First-principles data

Within harmonic transition-state theory on RPBE//rev-vdW-DF2, O<sub>2</sub>* → 2 O* on Ir(111) with 1.9 nm⁻² of preadsorbed hexafluoroacetylacetonate (1.61 nm² cell, hfac: hexafluoroacetylacetonate) is found to have a base-10 logarithm of the forward reaction rate constant in s⁻¹ at 200 °C of 11.8, a base-10 logarithm of the forward reaction rate constant in s⁻¹ at 300 °C of 12.0, a base-10 logarithm of the forward reaction rate constant in s⁻¹ at 400 °C of 12.2 and a lg(k<sub>rev</sub>/s⁻¹) at 300 °C, site-normalised, unit coverages of -6.3.
Within harmonic transition-state theory on r²SCAN+rVV10//rev-vdW-DF2, the step in which adsorbed CHCHCCHCH and adsorbed O react to give adsorbed CHCHCCHC and adsorbed OH on Rh(100) (remark: the same calculation in rev-vdW-DF2 missed its lab check on barriers) is found to have a lg(k<sub>f</sub>/s⁻¹) at 200 °C, site-normalised, unit coverages of 4.6, a lg(k<sub>f</sub>/s⁻¹) at 300 °C, site-normalised, unit coverages of 6.0, a lg(k<sub>f</sub>/s⁻¹) at 400 °C, site-normalised, unit coverages of 6.9 and a lg(k<sub>rev</sub>/s⁻¹) at 300 °C, site-normalised, unit coverages of 8.8.